crystal & case & theory & remark & core-level Ru 3d5/2 binding energy (from the Fermi level, calibrated to one measured line) [eV] & core-level Ru 3d5/2 binding-energy shift (relative to the substrate's own line) [eV] & initial-state part of the Ru 3d5/2 shift (relative to the substrate's own line) [eV] & final-state (screening) part of the Ru 3d5/2 shift (relative to the substrate's own line) [eV] \\
\hline
adsorbate-free Ru(0001) & surface Ru atom (bonded to H and 9 Ru, and to Si of the adsorbate; 0.1 Å above the adsorbate-free surface's top heavy atom; one of 4 alike) beside reacted Si2H6 (split into H2Si2 (on Ru) and 4 × H (on Ru)), coverage 0.99 per nm² & r2SCAN ΔSCF on r2SCAN+rVV10 geometries & its lab check passed, but had no case like this; other products may be lower & 279.63 & -0.37 & -0.37 & 0.00 \\